r2SCAN+rVV10 gives orthorhombic P3ScSr3 (Pnma, no. 62) (T = 600 K) a lattice contribution to the thermal conductivity along a within one grain of size 100 nm of 0.72 W m-1 K-1, a b-axis lattice thermal conductivity of a single 100 nm grain of 1.4 W m-1 K-1 and an intragranular κ_lat along the c axis (grain size 100 nm) of 0.93 W m-1 K-1.
r2SCAN predicts that monoclinic AsLa3O3 (C2/m, no. 12) (T = 300 K) has a lattice contribution to the thermal conductivity along a within one grain of size 100 nm of 1.5 W m-1 K-1, a b-axis lattice thermal conductivity of a single 100 nm grain of 3.4 W m-1 K-1 and an intragranular κ_lat along the c axis (grain size 100 nm) of 1.4 W m-1 K-1.
r2SCAN+rVV10 gives NiS6F2 (C2/m) (at 300 K) a lattice contribution to the thermal conductivity along a within one grain of size 100 nm of 2.5 W m-1 K-1, a b-axis lattice thermal conductivity of a single 100 nm grain of 0.72 W m-1 K-1 and an intragranular κ_lat along the c axis (grain size 100 nm) of 0.51 W m-1 K-1.
r2SCAN predicts that alpha-B6O (T = 600 K) has a lattice contribution to the thermal conductivity along a within one grain of size 100 nm of 38 W m-1 K-1, a b-axis lattice thermal conductivity of a single 100 nm grain of 38 W m-1 K-1 and an intragranular κ_lat along the c axis (grain size 100 nm) of 29 W m-1 K-1.
r2SCAN gives tetragonal O4SnTi (I-4m2, no. 119) (T = 300 K) a lattice contribution to the thermal conductivity along a within one grain of size 100 nm of 8.4 W m-1 K-1, a b-axis lattice thermal conductivity of a single 100 nm grain of 8.4 W m-1 K-1 and an intragranular κ_lat along the c axis (grain size 100 nm) of 3.3 W m-1 K-1.
r2SCAN+rVV10 predicts that tetragonal Cd2STe (P-4m2, no. 115) (T = 300 K) has a lattice contribution to the thermal conductivity along a within one grain of size 100 nm of 2.4 W m-1 K-1, a b-axis lattice thermal conductivity of a single 100 nm grain of 2.4 W m-1 K-1 and an intragranular κ_lat along the c axis (grain size 100 nm) of 1.7 W m-1 K-1.
r2SCAN predicts that monoclinic LaN3Ta (Cm, no. 8) (T = 600 K) has a lattice contribution to the thermal conductivity along a within one grain of size 100 nm of 2.3 W m-1 K-1, a b-axis lattice thermal conductivity of a single 100 nm grain of 4.2 W m-1 K-1 and an intragranular κ_lat along the c axis (grain size 100 nm) of 2.1 W m-1 K-1.
r2SCAN+U gives trigonal CrO8RbS2 (P-3, no. 147) (T = 300 K) a lattice contribution to the thermal conductivity along a within one grain of size 100 nm of 2.5 W m-1 K-1, a b-axis lattice thermal conductivity of a single 100 nm grain of 2.5 W m-1 K-1 and an intragranular κ_lat along the c axis (grain size 100 nm) of 0.72 W m-1 K-1.
r2SCAN+U predicts that rhombohedral O6VY3 (R-3, no. 148) (T = 600 K) has a lattice contribution to the thermal conductivity along a within one grain of size 100 nm of 2.4 W m-1 K-1, a b-axis lattice thermal conductivity of a single 100 nm grain of 2.4 W m-1 K-1 and an intragranular κ_lat along the c axis (grain size 100 nm) of 2.1 W m-1 K-1.
r2SCAN+U predicts that rhombohedral InMn2O6Ta (R3, no. 146) (T = 300 K) has a lattice contribution to the thermal conductivity along a within one grain of size 100 nm of 3.4 W m-1 K-1, a b-axis lattice thermal conductivity of a single 100 nm grain of 3.4 W m-1 K-1 and an intragranular κ_lat along the c axis (grain size 100 nm) of 3.2 W m-1 K-1.
r2SCAN predicts that La2Te4O11 (C2/c) (at 300 K) has a lattice contribution to the thermal conductivity along a within one grain of size 100 nm of 1.7 W m-1 K-1, a b-axis lattice thermal conductivity of a single 100 nm grain of 1.2 W m-1 K-1 and an intragranular κ_lat along the c axis (grain size 100 nm) of 1.2 W m-1 K-1.
r2SCAN+rVV10 gives orthorhombic K2PdSe2 (Immm, no. 71) (T = 300 K) a lattice contribution to the thermal conductivity along a within one grain of size 100 nm of 3.9 W m-1 K-1, a b-axis lattice thermal conductivity of a single 100 nm grain of 1.3 W m-1 K-1 and an intragranular κ_lat along the c axis (grain size 100 nm) of 1.1 W m-1 K-1.
r2SCAN+U gives tetragonal Mg6MnO8Zn (P4/mmm, no. 123) (T = 300 K) a lattice contribution to the thermal conductivity along a within one grain of size 100 nm of 9.6 W m-1 K-1, a b-axis lattice thermal conductivity of a single 100 nm grain of 9.6 W m-1 K-1 and an intragranular κ_lat along the c axis (grain size 100 nm) of 8.5 W m-1 K-1.
r2SCAN predicts that orthorhombic Al2F2O4Sn (Pnma, no. 62) (T = 300 K) has a lattice contribution to the thermal conductivity along a within one grain of size 100 nm of 5.3 W m-1 K-1, a b-axis lattice thermal conductivity of a single 100 nm grain of 6.0 W m-1 K-1 and an intragranular κ_lat along the c axis (grain size 100 nm) of 5.2 W m-1 K-1.
r2SCAN+rVV10 gives orthorhombic Ba2InS5Sc (Cmc21, no. 36) (T = 600 K) a lattice contribution to the thermal conductivity along a within one grain of size 100 nm of 1.4 W m-1 K-1, a b-axis lattice thermal conductivity of a single 100 nm grain of 0.61 W m-1 K-1 and an intragranular κ_lat along the c axis (grain size 100 nm) of 0.77 W m-1 K-1.
r2SCAN gives orthorhombic CrMg2N3 (Cmc21, no. 36) (T = 300 K) a lattice contribution to the thermal conductivity along a within one grain of size 100 nm of 12 W m-1 K-1, a b-axis lattice thermal conductivity of a single 100 nm grain of 14 W m-1 K-1 and an intragranular κ_lat along the c axis (grain size 100 nm) of 18 W m-1 K-1.